When Cu₃Zn₂TaO₆ in C2/m is calculated with r2SCAN, the formation energy from the elements is -1.6 eV per atom. We ran r²SCANh on NiScGa₁₅Sn₇O₄₀ in Pm and found that its formation energy from the elements is -1.9 eV per atom. We ran r2SCAN on NaLa(O₂)₂ in I4₁/amd and found that its formation energy from the elements is -1.9 eV per atom. When ReCoP in Pnma is calculated with r2SCAN, the formation energy from the elements is -0.3 eV per atom.